{"compound": "B3 BeTe", "measured": "band gap 2.8 eV", "method": "GLLB-SC", "computed band-gap energy [eV]": 3.18}